| formula | symmetry | method | lowest zone-centre optic mode frequency (negative when imaginary) [cm⁻¹] |
|---|---|---|---|
| MgZrCSe | #156 | GGA-PBE | 101.7 |
| AsSbSTe2 | #160 | LDA | 56.71 |